Computed values

MoRuSi in P-6m2 | MACE-MPA-0 (machine-learned potential) | C<sub>44</sub> 50.45 GPa | Poisson's ratio (Voigt–Reuss–Hill average) 0.395 | longitudinal wave velocity of the polycrystalline aggregate 6.910 km/s | polycrystalline transverse sound velocity 2.884 km/s | θ<sub>D</sub>^el 403.5 K
MgLa<sub>2</sub>CoCd in P4/mmm | r2SCAN meta-GGA | computed band gap 0.00 eV
Mn3ZnC2 in P63/mmc, spins ferromagnetic | AM05 | magnetization M 0.86 μ_B/atom
Zn<sub>3</sub>Cd<sub>3</sub>S<sub>5</sub>Se in P1 | SevenNet-l3i5 (machine-learned potential) | enthalpy of formation -0.71 eV/atom